Calculated properties

| Crystal | Symmetry | Functional | Result |
|---|---|---|---|
| Rb4PuO4 | C2/m | r²SCAN+rVV10 | ⟨V_Bader⟩(Rb) 37.8 Å³; ⟨V_Bader⟩(Pu) 15.7 Å³; ⟨V_Bader⟩(O) 16.4 Å³ |
| Na2Ni2FeO6 | C2/m | r²SCAN+U | ⟨V_Bader⟩(Na) 8.0 Å³; ⟨V_Bader⟩(Ni) 7.7 Å³; ⟨V_Bader⟩(Fe) 6.9 Å³; ⟨V_Bader⟩(O) 13.4 Å³ |
| BaAg3Ga2 | Cmcm | DFT (r2SCAN) | ⟨V_Bader⟩(Ba) 28.6 Å³; ⟨V_Bader⟩(Ag) 22.9 Å³; ⟨V_Bader⟩(Ga) 18.1 Å³ |
| Sr2CaPt4Ge3 | P-4m2 | DFT (r2SCAN) | ⟨V_Bader⟩(Sr) 18.2 Å³; ⟨V_Bader⟩(Ca) 12.7 Å³; ⟨V_Bader⟩(Pt) 26.2 Å³; ⟨V_Bader⟩(Ge) 18.5 Å³ |
| NpZr3N6 | R-3 | DFT (r2SCAN) | ⟨V_Bader⟩(Np) 14.3 Å³; ⟨V_Bader⟩(Zr) 11.4 Å³; ⟨V_Bader⟩(N) 14.3 Å³ |
| Cu2PdAl | F-43m | DFT (r2SCAN) | ⟨V_Bader⟩(Cu) 12.7 Å³; ⟨V_Bader⟩(Pd) 19.6 Å³; ⟨V_Bader⟩(Al) 6.8 Å³ |
| Rb2YTe3O12 | R-3m | DFT (r2SCAN) | ⟨V_Bader⟩(Rb) 29.5 Å³; ⟨V_Bader⟩(Y) 12.2 Å³; ⟨V_Bader⟩(Te) 8.4 Å³; ⟨V_Bader⟩(O) 15.8 Å³ |
| HfZr2Al | P4/mmm | DFT (r2SCAN) | ⟨V_Bader⟩(Hf) 22.5 Å³; ⟨V_Bader⟩(Zr) 20.0 Å³; ⟨V_Bader⟩(Al) 22.5 Å³ |
| Hf2V3Mn | R-3m | DFT (r2SCAN) | ⟨V_Bader⟩(Hf) 16.2 Å³; ⟨V_Bader⟩(V) 15.5 Å³; ⟨V_Bader⟩(Mn) 18.4 Å³ |
| TaRh2Au | Pmmn | DFT (r2SCAN) | ⟨V_Bader⟩(Ta) 12.6 Å³; ⟨V_Bader⟩(Rh) 15.6 Å³; ⟨V_Bader⟩(Au) 17.4 Å³ |
| KLiTcBr6 | P-31c | r²SCAN+rVV10 | ⟨V_Bader⟩(K) 21.9 Å³; ⟨V_Bader⟩(Li) 3.8 Å³; ⟨V_Bader⟩(Tc) 13.9 Å³; ⟨V_Bader⟩(Br) 38.6 Å³ |
| Sc2HfS4 | Cmmm | DFT (r2SCAN) | ⟨V_Bader⟩(Sc) 10.4 Å³; ⟨V_Bader⟩(Hf) 12.7 Å³; ⟨V_Bader⟩(S) 26.1 Å³ |